Simulation summary

| Crystal | Symmetry | Case | Method | Remark | Result |
|---|---|---|---|---|---|
| trigonal Fe₃B₇O₁₃Cl boracite | - | neutral vacant boron site (site 2 of 3), 48-atom cell | LDA | - | total magnetic moment per cell 27 μ_B; max. atomic spin moment ms 3.317 μ_B |
| cubic Ba₂Sr₆Au | No. 225 | - | GGA-PBEsol | - | density of electronic states g(E) within roughly 0.4 eV on either side of the Fermi level 1.250 states/eV per atom |
| rhombohedral Ba₈Pd₃Cu | No. 166 | neutral palladium self-interstitial, 24-atom cell, from the pure elements | GGA-PBEsol | - | ΔEf -0.81 eV |
| FeCo2Pt | P4/mmm | neutral Co-on-Fe antisite, 32-atom cell, from the pure elements | BEEF-vdW | doubtful: it includes the strain energy of another functional's geometry | ΔEf 0.19 eV |
| monoclinic Ga₄Se₃Te₃ | No. 8 | (010) surface, 6.1 Å film | HSE | - | E_surf 0.31 J/m^2 |
| tetragonal LaIr₂Zn₂B | No. 123 | yttrium on the lanthanum site, 1 in 4 | BEEF-vdW | - | density of electronic states g(E) within roughly 0.4 eV on either side of the Fermi level 0.330 states/eV per atom |
| tetragonal BaGaSbF | No. 129 | (100) surface, 7.2 Å film | HSE | doubtful | density of electronic states g(E) within roughly 0.2 eV on either side of the Fermi level 0.134 states/eV per atom |
| ZrSnS4 | Cm | sheet, 2 layers | rVV10 | - | cleaving energy 0.36 J/m^2 |
| tetragonal Sc₄FeGa₃ | No. 123 | (110) surface, 9.1 Å film | HSE | - | density of electronic states g(E) within roughly 0.2 eV on either side of the Fermi level 0.377 states/eV per atom; spin polarization ratio near the Fermi energy 8.94 %; max. atomic spin moment ms 2.997 μ_B |
| rhombohedral Pd₂NiAu | No. 166 | (101̄0) surface, 6.4 Å film | r²SCAN | - | E_surf 1.58 J/m^2 |
| tetragonal MgRh₂Si | No. 123 | neutral rhodium-on-magnesium antisite defect, 32-atom cell, from the pure elements | HSE | doubtful: it includes the strain energy of another functional's geometry | ΔEf 1.03 eV |
| rhombohedral SrSn₂As₂ | No. 166 | (112̄0) surface, 8.4 Å film | GGA-PBEsol | - | computed band gap Eg 0.21 eV |